Simulation summary

niggliite (PtSn), (11-20) biaxial strain, ε_∥ = +1.6%, ε_⊥ = 0
functional: WC
remark: without LO-TO splitting
maximum zone-center phonon frequency (no LO-TO splitting): 163 cm-1

Sn2PAs in #160
functional: r2SCAN
hole effective mass (harmonic mean over directions): 0.534 m₀

Pb4MgS5 in #166
functional: MACE-MPA-0 (machine-learned potential)
atomic volume: 25.3 Å^3/atom

RbO2Cl in Cmcm, +1% biaxial strain in the (001) plane, other dimensions held
functional: HSE06
calculated band gap: 4.19 eV

YZrIn4 in #216
functional: PET-MAD-S 1.6 (machine-learned potential)
atomic volume: 23.5 Å^3/atom

NbN in #109, -2.4% (001) biaxial strain
functional: r2SCAN
total energy per atom referenced to zero strain: 34.08 meV atom⁻¹
mean biaxial stress (tension positive): -21.46 GPa

VWIrNi in #47
functional: r2SCAN+rVV10
density of states within about 0.2 eV of the Fermi energy: 0.531 states/eV per atom
average band velocity magnitude at E_F: 4.962 10⁵ m/s
free-carrier plasma energy averaged over all directions: 5.685 eV
mean ρ_0 × λ over crystal directions: 9.005 10⁻¹⁶ Ω m²

GaAl2BP4 in #160, +2.4% (0001) biaxial strain
functional: r2SCAN
atomic volume: 19.0 Å^3/atom